Calculated properties

[HSE06 on r2SCAN geometries] low-density a-InGaZnO4 (ρ = 5.24 g/cm³), H atom (of a hydroxyl; nearest O at 0.968 and 2.02 Å; its O has Ga at 1.87 Å (which has 4 O), Zn at 2.01 Å (5 O)) at interstitial H (charge -1; as a hydroxyl; nearest metals Ga at 2.4 Å, Zn at 2.5 Å, Ga at 2.6 Å, Zn at 2.6 Å and Zn at 3.0 Å) (remark: such values missed their lab check, which had only other elements; a learned potential made the glass; metals trap two of the electrons, and in HSE06 such forms are almost never as stable as charge +1; includes a lasting rearrangement of the glass): NQCC C_Q for ²H = 0.282 MHz, electric field gradient asymmetry parameter = 0.06